{"formula": "CsCl-type LaIn", "sg": "Pm-3m", "xc": "r²SCAN", "ω_max [cm⁻¹]": 149, "mean phonon frequency [cm⁻¹]": 85, "Debye temperature from the first moment of the phonon density of states [K]": 163, "maximum phonon gap [cm⁻¹]": 0, "zero-point energy (ZPE) [meV per atom]": 15.8, "c_V(298 K) [J g⁻¹ K⁻¹]": 0.193}
{"formula": "BaHo₂PdO₅", "sg": "P4/mbm, tetragonal", "xc": "r²SCAN", "optical permittivity ε_opt": 5.09, "vibrational part of the static dielectric constant": 17.7, "refractive index (RI)": 2.26, "linear birefringence": 0.137, "below-bandgap Fresnel reflectance": 0.149, "clamped-ion polarisability [Å³ per formula unit]": 16.9}
{"formula": "AgC2O2", "sg": "P21/c", "xc": "r²SCAN and r²SCAN+rVV10", "maximum polar LO phonon wavenumber [cm⁻¹]": 1622}
{"formula": "LiNO₃ (lithium nitrate)", "sg": "R3̄c, rhombohedral", "xc": "r²SCAN", "c_V(298 K) [J g⁻¹ K⁻¹]": 1.14}
{"formula": "zincblende aluminum monophosphide", "sg": "F4̄3m, cubic", "case": "hole carriers", "xc": "r²SCAN+SOC", "thermoelectric power at 600 K and a carrier density of 1e+18 cm⁻³ [μV K⁻¹]": 688, "thermoelectric power at 600 K and a carrier density of 1e+19 cm⁻³ [μV K⁻¹]": 490, "thermoelectric power at 600 K and a carrier density of 1e+20 cm⁻³ [μV K⁻¹]": 295, "thermoelectric power at 600 K and a carrier density of 1e+21 cm⁻³ [μV K⁻¹]": 119}
{"formula": "LaY₇O₁₂", "sg": "C2/c, monoclinic", "case": "electron carriers", "xc": "HSE06+SOC", "maximum PF/τ at 300 K [×10¹⁰ W/(m K² s)]": 2.9, "maximum PF/τ at 600 K [×10¹⁰ W/(m K² s)]": 7.2, "maximum PF/τ at 900 K [×10¹⁰ W/(m K² s)]": 11}
{"formula": "SrZnSn", "sg": "P63/mmc", "xc": "r²SCAN", "remark": "may be too low, without LO-TO splitting", "ω_max [cm⁻¹]": 196}
{"formula": "PtP2O7", "sg": "P21/c", "xc": "r²SCAN", "single-axis rms displacement u_rms (Pt, 298 K) [Å]": 0.056, "single-axis rms displacement u_rms (P, 298 K) [Å]": 0.065, "single-axis rms displacement u_rms (O, 298 K) [Å]": 0.089}
{"formula": "PrPS4", "sg": "I41/acd", "case": "at 600 K", "xc": "r²SCAN", "median mean free path of heat-carrying phonons [nm]": 36, "median heat-carrier speed [km/s]": 2.3, "median relaxation time τ of the heat carriers [ps]": 15}
{"formula": "Ag₂GeSe₂S", "sg": "Cmc2₁, orthorhombic", "xc": "r²SCAN and r²SCAN+rVV10", "remark": "signs depend on the cell's orientation", "r33 [pm/V]": -8.02, "r51 [pm/V]": 5.71, "r23 [pm/V]": 5.55, "r13 [pm/V]": 5.30, "r42 [pm/V]": 4.05}
{"formula": "Zn₄SeS₃", "sg": "R3m, rhombohedral", "xc": "r²SCAN", "maximum polar LO phonon wavenumber [cm⁻¹]": 338}
{"formula": "Ga₄AsP₃", "sg": "P4̄3m, cubic", "xc": "r²SCAN", "electron–LO-phonon coupling constant α_e": 0.173, "electron polaron binding energy E_p [meV]": 7.9, "m*_pol (electron) [m₀]": 0.34, "hole Fröhlich coupling constant": 0.196, "stabilisation energy of the hole polaron [meV]": 9.0, "hole polaron effective mass [m₀]": 0.44}